{"formula": "amorphous Si3N4 film surface with NH2 and NH site densities of 4.3 and 4.3 nm⁻², respectively", "case": "reaction [C2H2N3]* + HfCl4 → Cl* + [C2H2N3]HfCl3 at a full inhibitor layer of 1,2,4-triazole (bound by triazole + NH2* → C2H2N3* + NH3; 3.4 per nm²), A = 1.16 nm², P = 10 Pa", "xc": "transition-state theory on optB88-vdW//r2SCAN+rVV10", "remark": "not checked against measurements; its edge-sharing tetrahedra may be unusually reactive; one patch of a glass that a learned potential made; the slab has a lower form; with estimated vibrations", "base-10 logarithm of the per-site net rate in s⁻¹ at 150 °C, assuming no competing reactions": -13.0, "base-10 logarithm of the per-site net rate in s⁻¹ at 250 °C, assuming no competing reactions": -8.1, "base-10 logarithm of the per-site net rate in s⁻¹ at 350 °C, assuming no competing reactions": -6.3}
{"formula": "amorphous HfO2 with 6.7 OH/nm²", "case": "reaction [C5H7O2]* + HfI4 → I* + [C5H7O2]HfI3* at a full inhibitor layer of acetylacetone (enol) (bound by Hacac + OH* → C5H7O2* + H2O; 3.3 per nm²), less one molecule per cell,, A = 1.19 nm², P = 10 Pa", "xc": "transition-state theory on rev-vdW-DF2//r2SCAN+rVV10", "remark": "not checked against measurements; from a constrained structure, not a true saddle; one patch of a glass that a learned potential made; the constraint may raise the top; the product can fall back, so it assumes a further step that takes 1 s; with estimated vibrations", "base-10 logarithm of the per-site net rate in s⁻¹ at 150 °C, assuming no competing reactions": -18.3, "base-10 logarithm of the per-site net rate in s⁻¹ at 250 °C, assuming no competing reactions": -17.6, "base-10 logarithm of the per-site net rate in s⁻¹ at 350 °C, assuming no competing reactions": -17.2}
{"formula": "methylated amorphous SiO2 (a model of SiOCH), with 2.8 Si-CH3 and 1.4 OH per nm²", "case": "reaction O-H* + SiMe3(NEt2) → O-SiMe3* + HNEt2 (SiMe3(NEt2) = (diethylamino)trimethylsilane), 1.45 nm² cell, gas at 10 Pa", "xc": "transition-state theory on r2SCAN+rVV10", "remark": "this method missed its lab check on sticking probabilities; one patch of a glass that a learned potential made; the slab may have a lower form", "base-10 logarithm of the per-site net rate in s⁻¹ at 150 °C, assuming no competing reactions": -0.4, "base-10 logarithm of the per-site net rate in s⁻¹ at 250 °C, assuming no competing reactions": -0.9, "base-10 logarithm of the per-site net rate in s⁻¹ at 350 °C, assuming no competing reactions": -1.3, "base-10 logarithm of the per-site net rate in s⁻¹ at 450 °C, assuming no competing reactions": -1.5}
{"formula": "clean (0001) facet of Ru", "case": "reaction Hf(NMe2)4 → Hf(NMe2)3* + NMe2* (Hf(NMe2)4 = tetrakis(dimethylamido)hafnium) at a full inhibitor layer of benzotriazole (bound by benzotriazole → C6H5N3*; 1.9 per nm²), A = 1.57 nm², P = 10 Pa", "xc": "transition-state theory on rev-vdW-DF2//r2SCAN+rVV10", "remark": "not checked against measurements; an unconfirmed saddle; the product can fall back, so it assumes a further step that takes 1 s; with estimated vibrations", "base-10 logarithm of the per-site net rate in s⁻¹ at 150 °C, assuming no competing reactions": -4.4, "base-10 logarithm of the per-site net rate in s⁻¹ at 250 °C, assuming no competing reactions": -7.4, "base-10 logarithm of the per-site net rate in s⁻¹ at 350 °C, assuming no competing reactions": -9.4}
{"formula": "clean (110) facet of W", "case": "reaction AlEt3 → AlEt2* + Et* (AlEt3 = triethylaluminium) at a full inhibitor layer of (dimethylamino)trimethylsilane (bound by SiMe3(NMe2) → SiC5H14N* + ½ H2; 2.0 per nm²), A = 1.48 nm², P = 10 Pa", "xc": "transition-state theory on optB88-vdW//r2SCAN+rVV10", "remark": "not checked against measurements; from a constrained structure, not a true saddle; the product can fall back, so it assumes a further step that takes 1 s; the top may be a constrained point on the way into the layer; with estimated vibrations", "base-10 logarithm of the per-site net rate in s⁻¹ at 150 °C, assuming no competing reactions": -2.6, "base-10 logarithm of the per-site net rate in s⁻¹ at 250 °C, assuming no competing reactions": -4.7, "base-10 logarithm of the per-site net rate in s⁻¹ at 350 °C, assuming no competing reactions": -6.4}
{"formula": "amorphous Al2O3 with 7.2 OH/nm²", "case": "reaction C5H9O2* + H2 → tBuCOOH + H* at a full inhibitor layer of pivalic acid (bound by tBuCOOH + OH* → C5H9O2* + H2O; 3.6 per nm²), A = 1.11 nm², P = 10 Pa", "xc": "transition-state theory on ωB97M-V//r2SCAN+rVV10", "remark": "r2SCAN+rVV10 missed its lab check on layers' densities and losses; a higher saddle may lie on the way; one patch of a glass that a learned potential made; the loss may only thin the layer; the slab has a lower form", "base-10 logarithm of the per-site net rate in s⁻¹ at 150 °C, assuming no competing reactions": -18.4, "base-10 logarithm of the per-site net rate in s⁻¹ at 250 °C, assuming no competing reactions": -13.3, "base-10 logarithm of the per-site net rate in s⁻¹ at 350 °C, assuming no competing reactions": -9.9, "base-10 logarithm of the per-site net rate in s⁻¹ at 450 °C, assuming no competing reactions": -7.5}